Simulation summary

Compound; Space group; Functional; Remark; Magnetic moment per atom [μB/atom]
Cu4WO5; P4/nmm; r²SCAN+U+rVV10; -; 0.00
NdSb5O12; R-3m; r²SCAN; 4f moments left out; 0.00
ScS2; P-1; r²SCAN; -; 0.00
NaNd12Te14; Pmm2; r²SCAN+rVV10; 4f moments left out; 0.00
AgSbO3; R-3c; HSE; -; 0.00
Ba2TiO4; P21/c; r²SCAN+rVV10; -; 0.00
MnAl2; C2/c; r²SCAN; -; 0.00
TlDy2InSe4; R-3m; r²SCAN+rVV10; 4f moments left out; 0.00
Mg3ZnO4; I-43m; r²SCAN; -; 0.00
Y2CClF; P321; r²SCAN+rVV10; -; 0.00
Ni31FeO32; Pm-3m; r²SCAN+U; -; 0.03
BaSrMg2Ta2N6; Amm2; r²SCAN; -; 0.00
CaLaSnSbO7; Imma; r²SCAN; -; 0.00
PdCuAu3; Cm; r²SCAN; -; 0.00
Sc2Th2CN3; R-3m; r²SCAN; -; 0.00
HfTaP2; Pmmn; r²SCAN; -; 0.00